First-principles data

C₁₁H₁₅NO (P1̄, #2)
functional: r²SCAN+rVV10
conduction-band effective mass at 7° from the a axis: 0.94 m0
electron effective mass m* along a direction tilted 10° from the reciprocal axis b*: 3.7 m0
effective electron mass along c*: 28 m0